Computed values

Ag2 Cd1 (Immm), under biaxial strain of +2.4% in the (001) plane by DFT-PBE -> longest distance from Cd to its first shell of neighbours 3.121 Å, strain normal to the (001) plane -2.059 %
Cd3 Se2 Te2 Zn1 (Cmm2) by DFT (LDA) -> longest distance from Cd to its first shell of neighbours 2.756 Å
Cd1 Mn1 O2 (C2/m), under uniaxial strain of -0.8% in the [100] direction by DFT-PBE -> longest distance from Cd to its first shell of neighbours 2.409 Å, mean transverse strain 0.253 %
Cd3 Ni3 Te4 (Pm), under biaxial strain of -2.4% in the (010) plane by DFT-PBEsol -> longest distance from Cd to its first shell of neighbours 3.514 Å, strain normal to the (010) plane 1.877 %
Cd1 Ge1 O4 Sn2 (Cm), under 3 GPa by rev-vdW-DF2 -> longest distance from Cd to its first shell of neighbours 2.452 Å, change in volume -5.390 %
ordered Cd0.25Zn0.75O (Pm), under uniaxial strain of +2% in the [010] direction by DFT-PBEsol -> longest distance from Cd to its first shell of neighbours 2.209 Å, mean transverse strain -0.735 %
Be1 Cd2 Se4 Zn1 (Pm), under biaxial strain of +1.5% in the (100) plane by DFT-PBE -> longest distance from Cd to its first shell of neighbours 2.657 Å, strain normal to the (100) plane -0.892 %
orthorhombic CdSnO3, under uniaxial strain of +0.75% in the [010] direction by DFT-r2SCAN -> longest distance from Cd to its first shell of neighbours 2.849 Å, mean transverse strain -0.198 %
Cd13 Fe1 (C2/m), under uniaxial strain of +1.5% in the [010] direction by DFT-PBEsol -> longest distance from Cd to its first shell of neighbours 3.605 Å, mean transverse strain -0.593 %
Cd1 Mn1 Se1 Te1 (Cm), under uniaxial strain of +0.75% in the [100] direction by DFT-PBEsol -> longest distance from Cd to its first shell of neighbours 2.807 Å, mean transverse strain -0.258 %
Cd2 Se1 Te2 Zn1 (Imm2) by DFT (LDA) -> longest distance from Cd to its first shell of neighbours 2.753 Å
ordered Cd0.5Hg0.5S (Cm), under uniaxial strain of -0.5% in the [100] direction by DFT-r2SCAN -> longest distance from Cd to its first shell of neighbours 2.553 Å, mean transverse strain 0.188 %
Be3 Cd1 O4 (Pm), under biaxial strain of -1.5% in the (001) plane by DFT-PBEsol -> longest distance from Cd to its first shell of neighbours 2.207 Å, strain normal to the (001) plane 1.287 %
Cd1 Mn2 Te4 Zn1 (Cm), under biaxial strain of +1% in the (001) plane by DFT-PBEsol -> longest distance from Cd to its first shell of neighbours 2.820 Å, strain normal to the (001) plane -1.167 %
Cd1 S1 Se1 Zn1 (Pmm2), under biaxial strain of +0.75% in the (100) plane by DFT-PBEsol -> longest distance from Cd to its first shell of neighbours 2.617 Å, strain normal to the (100) plane -0.662 %
Cd2 S5 Se1 Te2 Zn6 (Cmm2), under biaxial strain of +1% in the (001) plane by DFT-PBE -> longest distance from Cd to its first shell of neighbours 2.648 Å, strain normal to the (001) plane -1.203 %
Cd1 Cs1 Se3 Y1 (Cmcm), under biaxial strain of -1% in the (010) plane by DFT-PBE -> longest distance from Cd to its first shell of neighbours 2.697 Å, strain normal to the (010) plane 0.609 %